DFT results

compound & space group & functional & result \\
\hline
InSeBr & R3m & a calculation of effective masses (r²SCAN on HSE06's structure, without spin-orbit coupling) & m_h* along the lightest direction 0.86 mₑ; VB1–VB2 splitting at the VBM 0.00 eV; minimum energy separation to the next conduction band for states near the CBM 2.82 eV; minimum splitting between the top two valence bands near the VBM 0.00 eV; direction-averaged effective mass of electrons or holes, whichever is heavier (r2SCAN) 1.29 mₑ \\
YAgTe₂ & P3m1 & a calculation of effective masses (r²SCAN on HSE06's structure, without spin-orbit coupling) & m_h* along the lightest direction 0.42 mₑ; hole effective mass in the heaviest direction 0.58 mₑ; VB1–VB2 splitting at the VBM 0.00 eV; minimum energy separation to the next conduction band for states near the CBM 1.27 eV; minimum splitting between the top two valence bands near the VBM 0.00 eV \\
Cu₂SiSe₃ & Cc & a calculation of effective masses (r²SCAN on HSE06's structure, without spin-orbit coupling) & m_h* along the lightest direction 0.32 mₑ; hole effective mass in the heaviest direction 3.57 mₑ; VB1–VB2 splitting at the VBM 0.14 eV; minimum energy separation to the next conduction band for states near the CBM 0.79 eV; minimum splitting between the top two valence bands near the VBM 0.10 eV; magnitude of the exchange splitting of the conduction band edge 0.00 eV \\
CuIn₂Ge₂P₅ & C2 & r²SCAN & m_h* along the lightest direction 0.14 mₑ; hole effective mass in the heaviest direction 1.76 mₑ; density of states effective mass of holes m_dh 0.48 mₑ; VB1–VB2 splitting at the VBM 0.22 eV; minimum splitting between the top two valence bands near the VBM 0.14 eV; energy separation between the VBM and the opposite-spin valence band edge 0.00 eV \\
Li₃BN₂ & P4₂/mnm & a calculation of effective masses (r²SCAN on HSE06's structure, without spin-orbit coupling) & m_h* along the lightest direction 0.99 mₑ; VB1–VB2 splitting at the VBM 0.00 eV; minimum vertical separation between the two lowest conduction bands near the CBM (r2SCAN) 0.00 eV; minimum splitting between the top two valence bands near the VBM 0.00 eV \\
LiGaO2 & Pna21 & a calculation of effective masses (r²SCAN on HSE06's structure, without spin-orbit coupling) & m_h* along the lightest direction 0.95 mₑ; hole effective mass in the heaviest direction 4.30 mₑ; VB1–VB2 splitting at the VBM 0.09 eV; minimum energy separation to the next conduction band for states near the CBM 3.14 eV; minimum splitting between the top two valence bands near the VBM 0.01 eV \\
SrSb₂O₆ & C2/m & a calculation of effective masses (r²SCAN on HSE06's structure, without spin-orbit coupling) & m_h* along the lightest direction 2.31 mₑ; hole effective mass in the heaviest direction 8.55 mₑ; VB1–VB2 splitting at the VBM 0.14 eV; minimum energy separation to the next conduction band for states near the CBM 2.51 eV; minimum splitting between the top two valence bands near the VBM 0.01 eV \\
wurtzite-derived Zn₂SbN₃ & - & a calculation of effective masses (r²SCAN on HSE06's structure, without spin-orbit coupling) & m_h* along the lightest direction 1.21 mₑ; hole effective mass in the heaviest direction 2.86 mₑ; VB1–VB2 splitting at the VBM 0.02 eV; minimum vertical separation between the two lowest conduction bands near the CBM (r2SCAN) 2.53 eV; minimum splitting between the top two valence bands near the VBM 0.00 eV \\
cubic perovskite TlCdF₃ & - & a calculation of effective masses (r²SCAN on HSE06's structure, without spin-orbit coupling) & m_h* along the lightest direction 1.11 mₑ; hole effective mass in the heaviest direction 1.11 mₑ; VB1–VB2 splitting at the VBM 0.00 eV; minimum energy separation to the next conduction band for states near the CBM 3.14 eV; minimum splitting between the top two valence bands near the VBM 0.00 eV; direction-averaged effective mass of electrons or holes, whichever is heavier (r2SCAN) 1.11 mₑ \\
CuScTe₂ & P3m1 & a calculation of effective masses (r²SCAN on HSE06's structure, without spin-orbit coupling) & m_h* along the lightest direction 0.28 mₑ; hole effective mass in the heaviest direction 0.52 mₑ; density of states effective mass of holes m_dh 0.99 mₑ; VB1–VB2 splitting at the VBM 0.00 eV; minimum splitting between the top two valence bands near the VBM 0.00 eV \\
CaLuON & P4/mmm & a calculation of effective masses (r²SCAN on HSE06's structure, without spin-orbit coupling) & m_h* along the lightest direction 0.25 mₑ; hole effective mass in the heaviest direction 3.08 mₑ; VB1–VB2 splitting at the VBM 0.00 eV; minimum energy separation to the next conduction band for states near the CBM 2.33 eV; minimum splitting between the top two valence bands near the VBM 0.00 eV; magnitude of the exchange splitting of the conduction band edge 0.00 eV \\
WMoSe₂S₂ & P6̄m2 & r²SCAN+D4 & m_h* along the lightest direction 0.72 mₑ; hole effective mass in the heaviest direction 1.06 mₑ; VB1–VB2 splitting at the VBM 1.06 eV; mean in-plane effective mass of electrons m_e* 0.29 mₑ \\
ordered Mg₀.₇₅Zn₀.₂₅O & Pm3̄m & a calculation of effective masses (r²SCAN on HSE06's structure, without spin-orbit coupling) & m_h* along the lightest direction 0.92 mₑ; hole effective mass in the heaviest direction 0.92 mₑ; VB1–VB2 splitting at the VBM 1.85 eV; minimum energy separation to the next conduction band for states near the CBM 3.91 eV; minimum splitting between the top two valence bands near the VBM 0.00 eV \\
Ruddlesden-Popper Sr2SnO4 & I4/mmm & r²SCAN & m_h* along the lightest direction 0.97 mₑ; hole effective mass in the heaviest direction 2.59 mₑ; density of states effective mass of holes m_dh 3.30 mₑ; VB1–VB2 splitting at the VBM 0.39 eV; minimum splitting between the top two valence bands near the VBM 0.23 eV; energy separation between the VBM and the opposite-spin valence band edge 0.00 eV \\
wurtzite BeS & P63mc & a calculation of effective masses (r²SCAN on HSE06's structure, without spin-orbit coupling) & m_h* along the lightest direction 0.84 mₑ; hole effective mass in the heaviest direction 1.35 mₑ; VB1–VB2 splitting at the VBM 0.00 eV; minimum vertical separation between the two lowest conduction bands near the CBM (r2SCAN) 4.19 eV; minimum splitting between the top two valence bands near the VBM 0.00 eV \\
SrGa₂O₄ & R3̄m & a calculation of effective masses (r²SCAN on HSE06's structure, without spin-orbit coupling) & m_h* along the lightest direction 2.39 mₑ; hole effective mass in the heaviest direction 3.23 mₑ; VB1–VB2 splitting at the VBM 0.46 eV; minimum energy separation to the next conduction band for states near the CBM 2.59 eV; minimum splitting between the top two valence bands near the VBM 0.00 eV \\